DFT results

CuAu2Zn2Ga (P-3m1) was studied in r2SCAN, where its volume equals 15.0 Å³ per atom.
KV5O8 (C2/m) was studied in r2SCAN, where its volume equals 11.8 Å³ per atom.